Calculated properties

orthorhombic CdHg2S2Se (Cmc21), at 4.5 GPa by HSE06 => maximum distance from Se to its first-shell neighbors 2.614 Å, volume change -6.653 %
monoclinic AsSbSeTe2 (C2), at 4 GPa by PBEsol => maximum distance from Se to its first-shell neighbors 2.698 Å, volume change -11.22 %
monoclinic Zn4S2SeTe (Pm), -2.4% biaxial strain parallel to (001) by HSE06 => maximum distance from Se to its first-shell neighbors 2.464 Å, perpendicular strain ε_⊥ along the (001) normal 2.009 %
monoclinic SnGe4Se5 (C2/m), uniaxial strain ∥ [100]: -1% by r2SCAN => maximum distance from Se to its first-shell neighbors 2.937 Å, mean transverse strain ε_trans 0.240 %
orthorhombic TiSe (Pnma), uniaxial strain ∥ [001]: +0.8% by r2SCAN => maximum distance from Se to its first-shell neighbors 2.808 Å, mean transverse strain ε_trans -0.223 %
SbSe2 (C2/m), -1% biaxial strain in the (001) plane by HSE06+D3 (remark: doubtful: the result may have an error that comes from the set-up or the analysis) => maximum distance from Se to its first-shell neighbors 2.859 Å
triclinic Cd2Hg4Se3S3 (P1) by r2SCAN => maximum distance from Se to its first-shell neighbors 2.684 Å
monoclinic HfSe3 (P21/m), uniaxial strain ∥ [100]: +1% by HSE06+D3 => maximum distance from Se to its first-shell neighbors 2.877 Å, mean transverse strain ε_trans -0.112 %